Computed values

| crystal | space group | method | result |
|---|---|---|---|
| MnMoN2 (manganese molybdenum nitride) | P63/mmc, #194 | r2SCAN | gain of a spin spiral over the lowest collinear order 7.0 meV per magnetic atom; period of the spin spiral 4 Å; angle from collinear of the spiral's nearest spins that turn 60 °; twist of the spin spiral 820 ° per nm |
| olivine-type lithium cobalt phosphate | - | r2SCAN+U | gain of a spin spiral over the lowest collinear order 0.0 meV per magnetic atom; share of a twist's cost that competing couplings take away 85 %; angle from collinear of the spiral's nearest spins that turn 0.00 °; twist of the spin spiral 0 ° per nm |
| Ba3CuIrO6 (barium copper iridium oxide) | C2/c, #15 | r2SCAN | gain of a spin spiral over the lowest collinear order 1.3 meV per magnetic atom; twist of the spin spiral 242 ° per nm; period of the spin spiral 15 Å; angle from collinear of the spiral's nearest spins that turn 68 ° |
| bismuth manganite (BiMnO3) | C2/c, #15 | r2SCAN+U | gain of a spin spiral over the lowest collinear order 0.0 meV per magnetic atom; twist of the spin spiral 0 ° per nm; angle from collinear of the spiral's nearest spins that turn 0.00 °; share of a twist's cost that competing couplings take away 20 % |